First-principles data

Q: What does r²SCAN give for Tl3Al (P-6m2, #187) (pressurized to 2 GPa)?
A: The ⟨vF⟩ is 9.645 10⁵ m/s.

Task: estimate the GGA-PBEsol result for NiZn (P-6m2) (remark: doubtful).
Answer: ⟨vF⟩ 4.278 10⁵ m/s

Q: What does WC+SOC give for Au (Im-3m)?
A: The ⟨vF⟩ is 13.53 10⁵ m/s.

Q: What does GGA-PBE give for hafnium(III) nitride (HfN) (F-43m, #216) (remark: doubtful)?
A: The ⟨vF⟩ is 7.402 10⁵ m/s.

Task: estimate the GGA-PBEsol result for NiIn2 (I4/mmm, #139) (remark: doubtful).
Answer: ⟨vF⟩ 7.087 10⁵ m/s

Task: estimate the rev-vdW-DF2 result for BaZrO2 (R3m) (-3% uniaxial strain along [0001], other dimensions held).
Answer: ⟨vF⟩ 2.048 10⁵ m/s, elastic strain energy 6.118 meV per atom and axial stress under uniaxial loading (tensile positive) -3.078 GPa

Q: What does r²SCAN give for Ni3Si (Pm-3m)?
A: The ⟨vF⟩ is 1.712 10⁵ m/s.

Task: estimate the GGA-PBEsol result for ErTlSe2 (R-3m, #166).
Answer: ⟨vF⟩ 0.911 10⁵ m/s and maximum local spin moment 2.688 Bohr magnetons